Ti2PdAg (space group Fm-3m, cubic) by HSE06 → formation enthalpy -0.21 eV atom⁻¹
Ta2MoZn (space group P4/mmm, tetragonal) by r2SCAN → formation enthalpy -0.09 eV atom⁻¹
Y2Ag3Pt3P2 (space group Fmm2) by HSE06 → formation enthalpy -0.72 eV atom⁻¹
KNaPH (space group P3m1, trigonal) by LDA (remark: doubtful: it includes the strain energy of another functional's geometry) → formation enthalpy -0.37 eV atom⁻¹
RbGaGe (space group P63/mmc) by r2SCAN → formation enthalpy -0.26 eV atom⁻¹
V2Ag (space group Fmmm, orthorhombic) by PET-MAD-S 1.6 (machine-learned potential) → formation enthalpy 0.16 eV atom⁻¹
Pd5In7 (space group I4mm, tetragonal) by SevenNet-l3i5 (machine-learned potential) → formation enthalpy -0.46 eV atom⁻¹
Au2AgGa2 (space group P-3m1, trigonal) by HSE06 (remark: doubtful: it relaxed to a cell whose proportions differ from the given one's by over 8%) → formation enthalpy -0.16 eV atom⁻¹
LiBSiO4 (space group I-4, tetragonal) by RPA@r2SCAN → formation enthalpy -2.82 eV atom⁻¹
MgTaN2 (space group I41/amd) by HSE06 → formation enthalpy -1.16 eV atom⁻¹
TaTiC2 (space group Pmmn, orthorhombic) by PBEsol → formation enthalpy -0.85 eV atom⁻¹
HfPt6Si4 (space group P-6m2, hexagonal) by PET-OMat-S (machine-learned potential) → formation enthalpy -0.75 eV atom⁻¹
Sr3Lu2Ag2O5Se2 (space group I4/mmm) by r2SCAN+D3(BJ) → formation enthalpy -2.61 eV atom⁻¹
Cd2HgSSe2 (space group P1) by MACE-MPA-0 (machine-learned potential) → formation enthalpy -0.49 eV atom⁻¹
LiScSTe (space group Cc, monoclinic) by SevenNet-l3i5 (machine-learned potential) → formation enthalpy -1.34 eV atom⁻¹
Pb3CdSnS5 (space group R3m, rhombohedral) by PET-OMat-S (machine-learned potential) → formation enthalpy -0.51 eV atom⁻¹